First-principles data

Crystal; Symmetry; Case; Theory; Remark; Result
sapphire (Al2O3); -; Mg substitutional on Al paired with a Zn substitutional on Al (Mg_Al–Zn_Al), charge +1, spin 3/2, about C1 symmetry; r2SCAN on HSE06 geometries; -; "total aluminum spin population -0.05 electrons; total magnesium spin population 0.00 electrons; total oxygen spin population 2.87 electrons; total zinc spin population 0.18 electrons"
wurtzite AlN; P63mc, hexagonal; Sr substitutional on Al (Sr_Al), charge +2, spin 3/2, about Cs symmetry; r2SCAN on HSE06 geometries; the ground state is unsure; "total aluminum spin population -0.01 electrons; total nitrogen spin population 2.87 electrons; total strontium spin population 0.15 electrons"